DFT results

ordered Mg₂Sn₀.₅Si₀.₅ [No. 123]; r²SCAN (remark: doubtful: it includes the strain energy of another functional's geometry); mixing energy relative to Mg₂Si and Mg₂Sn in the Fm3̄m structure: 21.16 meV per atom